Relaxed structures from a DFT study of the aqueous oxidation of the Si-Ge bond of SiH3-GeH3 (a cluster model of SiGe) by peracetic acid with HF; 3 further explicit waters, its parts already together, one-step oxidation

They can include metastable forms and fragments. Learned potentials proposed many of the starting structures.

The reactants' complex (2 C, 1 F, 1 Ge, 17 H, 6 O and 1 Si atoms, singlet), relaxed in B3LYP-D4 in a continuum of water:
28
pbc="F F F"
Si 2.431 -2.065 0.535
Ge 3.074 0.227 0.349
O -0.969 1.735 -0.264
O -0.832 1.544 1.143
C -0.677 0.25 1.509
C -0.394 0.153 2.975
O -0.744 -0.684 0.737
F -3.129 -0.607 -2.641
O -0.895 -1.108 -1.981
O -3.492 1.334 -0.779
O 0.646 1.048 -2.519
H 1.804 -2.337 1.853
H 3.643 -2.919 0.412
H 1.486 -2.445 -0.544
H 1.926 1.191 0.692
H 4.252 0.527 1.3
H 3.54 0.532 -1.092
H 0.34 1.415 -1.666
H -0.645 1.08 3.506
H -0.95 -0.698 3.39
H 0.684 -0.048 3.088
H -1.963 1.588 -0.431
H -0.288 -0.398 -2.32
H -0.871 -0.974 -1.005
H -3.479 0.614 -1.45
H -3.966 0.962 -0.018
H 1.602 0.918 -2.408
H -2.135 -0.836 -2.371

The products' complex (2 C, 1 F, 1 Ge, 17 H, 6 O and 1 Si atoms, singlet), relaxed in B3LYP-D4 in a continuum of water:
28
pbc="F F F"
Si -0.207 -0.03 2.436
Ge -2.087 2.023 0.884
O -1.236 0.427 1.223
O 1.736 0.107 -0.448
C 1.419 1.253 -0.769
C 2.04 2.475 -0.156
O 0.491 1.518 -1.663
F -0.799 -0.419 -2.568
O 1.677 -2.471 -1.405
O -1.849 -1.337 -0.654
O -0.503 -3.503 -0.193
H -0.94 -0.105 3.727
H 0.323 -1.367 2.09
H 0.899 0.947 2.577
H -3.179 2.151 1.956
H -2.641 1.838 -0.53
H -1.012 3.109 0.997
H -1.638 -0.7 0.091
H 2.924 2.204 0.433
H 1.293 2.948 0.502
H 2.302 3.202 -0.938
H 0.024 0.68 -2.024
H 2.535 -2.805 -1.102
H 1.655 -1.528 -1.12
H -1.37 -0.92 -1.565
H -1.375 -2.213 -0.442
H -0.829 -4.259 -0.706
H 0.344 -3.226 -0.635

The products' complex (2 C, 1 F, 1 Ge, 17 H, 6 O and 1 Si atoms, singlet), relaxed in B3LYP-D4 in a continuum of water:
28
pbc="F F F"
Si -1.147 0.906 -2.132
Ge -2.509 -1.16 -0.121
O -1.584 0.337 -0.645
O 1.942 0.033 0.272
C 2.209 -0.511 -0.912
C 1.788 -1.941 -1.109
O 2.769 0.162 -1.767
F -0.781 0.451 3.288
O 1.424 2.735 0.816
O -1.063 1.951 1.471
O 0.681 -1.419 2.008
H -0.325 -0.097 -2.855
H -0.358 2.141 -1.917
H -2.349 1.212 -2.948
H -2.982 -0.817 1.292
H -1.505 -2.319 -0.163
H -3.653 -1.328 -1.132
H -1.299 1.385 0.691
H 0.698 -2.022 -0.975
H 2.068 -2.285 -2.11
H 2.261 -2.575 -0.343
H 0.113 -0.798 2.52
H 1.44 3.27 0.007
H 1.729 1.845 0.539
H -0.166 2.323 1.245
H -0.913 1.139 2.481
H 0.066 -2.037 1.582
H 1.443 -0.579 0.917
